CF3 adsorbed on silicon (100)-(2×1) terminated with one Cl per dimer atom, molecular adsorbate, areal density 0.85 nm⁻² / ωB97M-V//r²SCAN+rVV10 (remark: not checked against measurements; a bond of the surface opens) / adsorption energy (negative if bound): -0.47 eV
an isolated pair of neutral Br and Pb atoms, lowest electronic state found, relative to the separate atoms / scalar-relativistic PBE0 (remark: not checked against measurements) / potential energy of interaction with the atoms 0.8 Å apart: 655.0 eV / potential energy of interaction with the atoms 0.9 Å apart: 404.2 eV / potential energy of interaction with the atoms 1 Å apart: 253.7 eV
(0001)-oriented wurtzite AlN between short-circuited oxygen-terminated IrO2(101) electrodes, 8 cation planes thick, rutile IrO2 strained to fit the film, single domain, polarized from bottom to top, with one N moved from the film's outermost layer into the electrode at the top interface, one per 50 Å², neutral cell / RPBE on r²SCAN+rVV10 geometries (remark: not checked against measurements; an electrode reconstructed; the vacancy moved or changed its form; the defect is spread over several sites) / energy cost of moving the N atom from the film into the electrode: -0.79 eV
Si3H8* -> SiH3SiHSiH3* + H* on PtSi(011) with Si termination, in the b < a < c setting / rev-vdW-DF2 (remark: this method missed its lab check) / forward barrier Ea,fwd, referenced to the adsorbed reactant: 0.15 eV / transition-state energy relative to the gas-phase reactant: -0.33 eV